First-principles data

Hole transport in GeKS4Tb in P2_1, No. 4 was studied in r2SCAN + SOC, where its Seebeck coefficient α for a doping density of 1e+18/cm³ at 900 K equals 715 μV K⁻¹, its Seebeck coefficient α for a doping density of 1e+19/cm³ at 900 K equals 517 μV K⁻¹, its Seebeck coefficient α for a doping density of 1e+20/cm³ at 900 K equals 320 μV K⁻¹ and its Seebeck coefficient α for a doping density of 1e+21/cm³ at 900 K equals 142 μV K⁻¹.
Electron transport in BaLu2O4 in Fd-3m, No. 227 was studied in HSE06 + SOC, where its Seebeck coefficient α for a doping density of 1e+18/cm³ at 900 K equals -523 μV K⁻¹, its Seebeck coefficient α for a doping density of 1e+19/cm³ at 900 K equals -327 μV K⁻¹ and its Seebeck coefficient α for a doping density of 1e+20/cm³ at 900 K equals -148 μV K⁻¹.
Within HSE06 + SOC, electrons in elpasolite Cs2NaBiF6 in Fm-3m is found to have a Seebeck coefficient α for a doping density of 1e+18/cm³ at 900 K of -720 μV K⁻¹, a Seebeck coefficient α for a doping density of 1e+19/cm³ at 900 K of -522 μV K⁻¹, a Seebeck coefficient α for a doping density of 1e+20/cm³ at 900 K of -324 μV K⁻¹ and a Seebeck coefficient α for a doping density of 1e+21/cm³ at 900 K of -135 μV K⁻¹.
Within HSE06 + SOC, hole transport in AgGaO4Zn2 in I-42m, No. 121 is found to have a Seebeck coefficient α for a doping density of 1e+18/cm³ at 900 K of 849 μV K⁻¹, a Seebeck coefficient α for a doping density of 1e+19/cm³ at 900 K of 653 μV K⁻¹, a Seebeck coefficient α for a doping density of 1e+20/cm³ at 900 K of 454 μV K⁻¹ and a Seebeck coefficient α for a doping density of 1e+21/cm³ at 900 K of 256 μV K⁻¹.
Within r2SCAN + SOC, electrons in YZnAsO in P4/nmm is found to have a Seebeck coefficient α for a doping density of 1e+18/cm³ at 900 K of -772 μV K⁻¹, a Seebeck coefficient α for a doping density of 1e+19/cm³ at 900 K of -575 μV K⁻¹, a Seebeck coefficient α for a doping density of 1e+20/cm³ at 900 K of -378 μV K⁻¹ and a Seebeck coefficient α for a doping density of 1e+21/cm³ at 900 K of -193 μV K⁻¹.
Within r2SCAN + SOC, hole transport in CaSiSr in Pnma, No. 62 (remark: The undoped crystal's own electrons and holes change the coefficient by 10 μV/K or more up to 10¹⁸ per cm³ at 600 K and up to 10¹⁹ at 900 K, and the second set's often at heavier doping and lower temperature too. Those values, of which some even have their sign reversed, hang on the gap, and on giving electrons and holes the same relaxation time. r2SCAN usually makes a gap too narrow. HSE06 gives these bands a gap of 0.86 eV) is found to have a Seebeck coefficient α for a doping density of 1e+18/cm³ at 900 K of -166 μV K⁻¹, a Seebeck coefficient α for a doping density of 1e+19/cm³ at 900 K of 400 μV K⁻¹, a Seebeck coefficient α for a doping density of 1e+20/cm³ at 900 K of 335 μV K⁻¹ and a Seebeck coefficient α for a doping density of 1e+21/cm³ at 900 K of 155 μV K⁻¹.
Holes in GeSbS in Pnna was studied in r2SCAN + SOC, where its Seebeck coefficient α for a doping density of 1e+18/cm³ at 900 K equals 776 μV K⁻¹, its Seebeck coefficient α for a doping density of 1e+19/cm³ at 900 K equals 580 μV K⁻¹, its Seebeck coefficient α for a doping density of 1e+20/cm³ at 900 K equals 382 μV K⁻¹ and its Seebeck coefficient α for a doping density of 1e+21/cm³ at 900 K equals 185 μV K⁻¹.
Within HSE06 + SOC, hole transport in AlO4V in P-1, No. 2 (remark: The holes are so heavy that they may hop rather than move in bands, which the calculation assumes) is found to have a Seebeck coefficient α for a doping density of 1e+18/cm³ at 900 K of 788 μV K⁻¹, a Seebeck coefficient α for a doping density of 1e+19/cm³ at 900 K of 590 μV K⁻¹, a Seebeck coefficient α for a doping density of 1e+20/cm³ at 900 K of 392 μV K⁻¹ and a Seebeck coefficient α for a doping density of 1e+21/cm³ at 900 K of 194 μV K⁻¹.
Within r2SCAN + SOC, holes in BiGaCl4 in C2/c is found to have a Seebeck coefficient α for a doping density of 1e+18/cm³ at 900 K of 773 μV K⁻¹, a Seebeck coefficient α for a doping density of 1e+19/cm³ at 900 K of 574 μV K⁻¹, a Seebeck coefficient α for a doping density of 1e+20/cm³ at 900 K of 376 μV K⁻¹ and a Seebeck coefficient α for a doping density of 1e+21/cm³ at 900 K of 174 μV K⁻¹.
Holes in Bi2OSe2 in Cmc21 was studied in HSE06 + SOC, where its Seebeck coefficient α for a doping density of 1e+18/cm³ at 900 K equals 393 μV K⁻¹, its Seebeck coefficient α for a doping density of 1e+19/cm³ at 900 K equals 456 μV K⁻¹, its Seebeck coefficient α for a doping density of 1e+20/cm³ at 900 K equals 270 μV K⁻¹ and its Seebeck coefficient α for a doping density of 1e+21/cm³ at 900 K equals 125 μV K⁻¹.
Hole transport in OSe3Te in P1, No. 1 was studied in HSE06 + SOC, where its Seebeck coefficient α for a doping density of 1e+18/cm³ at 900 K equals 658 μV K⁻¹, its Seebeck coefficient α for a doping density of 1e+19/cm³ at 900 K equals 461 μV K⁻¹, its Seebeck coefficient α for a doping density of 1e+20/cm³ at 900 K equals 268 μV K⁻¹ and its Seebeck coefficient α for a doping density of 1e+21/cm³ at 900 K equals 104 μV K⁻¹.
Within r2SCAN + SOC, hole transport in Ba2F10Mg3 in C2/m, No. 12 (remark: The holes are so heavy that they may hop rather than move in bands, which the calculation assumes) is found to have a Seebeck coefficient α for a doping density of 1e+18/cm³ at 900 K of 879 μV K⁻¹, a Seebeck coefficient α for a doping density of 1e+19/cm³ at 900 K of 680 μV K⁻¹, a Seebeck coefficient α for a doping density of 1e+20/cm³ at 900 K of 482 μV K⁻¹ and a Seebeck coefficient α for a doping density of 1e+21/cm³ at 900 K of 286 μV K⁻¹.